crystal; space group; method; result
Cs6HBr5; C2/m; r²SCAN+rVV10; "mean Bader basin volume (Cs) 41.7 Å³; mean Bader basin volume (H) 26.0 Å³; mean Bader basin volume (Br) 48.0 Å³"
Sm3NbO4S3; Pna21; DFT-r2SCAN; "nearest neighbours (Nb–O) 1.90 Å; nearest neighbours (Sm–O) 2.30 Å; nearest neighbours (Nb–S) 2.61 Å; nearest neighbours (Sm–S) 2.79 Å"
H8 Mn1 N4 S4 Sb2; C2/c; r²SCAN+rVV10; "bulk over shear modulus 1.89; longitudinal sound speed 3.97 km/s; transverse sound speed 2.21 km/s; mean sound speed 2.46 km/s; Debye temperature 311 K; minimum lattice thermal conductivity 0.84 W/(m K)"
Pu1 Sc2 Se6 Tl3; C2/m; r²SCAN+rVV10; "nearest neighbours (Sc–Se) 2.73 Å; nearest neighbours (Pu–Se) 2.88 Å; nearest neighbours (Tl–Se) 3.20 Å"